First-principles data

With DFT (PBE), we obtain for Ag3Au5Zn8 [Pm-3m] an energy of mixing from AgZn and AuZn in the Pm-3m structure of -15.19 meV/atom.

With DFT (PBEsol), we obtain for AgAu7Zn8 [Pm-3m] (remark: doubtful: it includes the strain energy of another functional's geometry) an energy of mixing from AgZn and AuZn in the Pm-3m structure of -2.817 meV/atom.

Calculations on Ag7AuZn8 [Pm-3m] with DFT (PBE) (remark: doubtful: the cell and its end members may not have kept one structure) yield an energy of mixing from AgZn and AuZn in the Pm-3m structure of -4.654 meV/atom.